Computed values

r²SCAN+rVV10 predicts that Pnma YScO3(100) on monolayer WS2 (remark: this method missed its lab check) has a film-normal component of the film material's bulk static dielectric tensor of 20.6 and a bulk ε$_∞$ of the film material along the surface normal of 4.44.